Computed values

* Ti4Mo3(0001) surface (R-3m, #166), 12.8 Å thick: HSE06 (remark: doubtful: it includes the strain energy of another functional's geometry) surface energy per unit area 2.90 J/m2